First-principles data

| Formula | System | Functional | Remark | Result |
|---|---|---|---|---|
| a free-standing (100) film of 6 cation layers cut from polar orthorhombic (Pca21) ZrO2 | polar axis c, at +1.5% biaxial strain, bare | HSE06 on r2SCAN+rVV10 geometries | this method missed its lab check; it may have no barrier to the lower form; only metastable; the k-mesh can miss a band edge | depth of the bulk valence band maximum below the average of the two surface vacuum levels 8.44 eV |
| amorphous oxide with a metal composition of In:Ga:Zn = 1:4:1 | O atom (neighbours Ga at 1.82 Å (which has 4 O), Zn at 1.90 Å (4 O), Ga at 1.92 Å (3 O); 3.29 Å from the defect) at an O vacancy holding one H (charge -1; as H on metal; the missing O was bonded to 1 In and 2 Ga; nearest metals Ga at 1.7 Å, In at 1.8 Å, Ga at 2.3 Å, Ga at 3.2 Å and Ga at 3.3 Å) | HSE06 on r2SCAN geometries | such values missed their lab check; a learned potential made the glass; metals trap two of the electrons, and in HSE06 such forms are almost never as stable as charge +1 | ¹⁷O quadrupolar coupling constant C_Q 4.68 MHz; electric-field-gradient (EFG) asymmetry η 0.10 |